Computed values

According to GGA-PBEsol, W2ScB4 (space group Immm, #71) has a bulk modulus B0 of 296 GPa.